Simulation summary

A Hf<sub>Ta</sub> center in Ta<sub>2</sub>Co (space group I4/mcm) (1 in 16) was studied in optB86b-vdW, where its DOS near E<sub>F</sub> (about ±0.4 eV) equals 0.941 states/eV per atom. A neutral Vac<sub>Pt</sub> center (site 2 of 3) in Ca<sub>2</sub>HfPt<sub>4</sub>Ga<sub>3</sub> (space group P-4m2) (30-atom cell) was studied in HISS, where its DOS near E<sub>F</sub> (about ±0.4 eV) equals 0.406 states/eV per atom. Within SCAN, a neutral Vac<sub>N</sub> center in Sc<sub>4</sub>SnN<sub>2</sub>S (space group P-6m2) (32-atom cell) is found to have a DOS near E<sub>F</sub> (about ±0.4 eV) of 0.405 states/eV per atom. Zr substituting for Sc (next to 10 In and 2 Sc) in Sc3In7 (space group P-1) (1 in 9) was studied in r2SCAN, where its DOS near E<sub>F</sub> (about ±0.4 eV) equals 0.470 states/eV per atom.